Simulation summary

amorphous Ga2O3, O atom (bonded to 3 Ga; 3.74 Å from the defect) at an O vacancy with one H 3.0 Å away (charge -1; as H on metal; the missing O was bonded to 3 Ga; the metals nearest to the vacant site are Ga at 1.5 Å, Ga at 1.8 Å, Ga at 2.3 Å, Ga at 3.2 Å and Ga at 3.5 Å) / LAK on r2SCAN geometries (remark: such values missed their lab check; a learned potential made the glass; metals trap two of the electrons) / quadrupole coupling C_Q of ¹⁷O 4.86 MHz
amorphous In-Ga oxide (In:Ga = 1:5), O atom (bonded to 1 In and 2 Ga; 2.78 Å from the defect) at an O vacancy (charge +2; the missing O was bonded to 3 Ga; nearest metals Ga at 1.4 Å, Ga at 2.2 Å, Ga at 2.4 Å, Ga at 3.4 Å and Ga at 3.5 Å) / r²SCAN (remark: such values missed their lab check; a learned potential made the glass; the structure isn't a minimum in HSE06; includes a lasting rearrangement of the glass) / quadrupole coupling C_Q of ¹⁷O -5.35 MHz / field-gradient asymmetry η 0.84